First-principles data

Task: estimate the PBEsol result for CaIn2Te2S2 (space group C2) (remark: doubtful: the cell and its end members may not have kept one structure).
Answer: energy relative to the composition-weighted average of CaIn2Te4 and CaIn2S4 in their I422 forms 38.04 meV per atom